First-principles data

WGeSi [I4mm, #107] / MACE-MPA-0 (machine-learned potential) / enthalpy of formation -0.1 eV/atom
4H-SnS2 [P63mc], sheet, 1 layer / rSCAN (remark: doubtful: it includes the strain energy of another functional's geometry) / enthalpy of formation -0.5 eV/atom
Ta6HgSn [Pm-3, #200] / RPBE (remark: doubtful: it includes the strain energy of another functional's geometry) / enthalpy of formation 0.2 eV/atom
BiSbSeTe2 [R3m, #160] / LDA (remark: doubtful: it includes the strain energy of another functional's geometry) / enthalpy of formation -0.2 eV/atom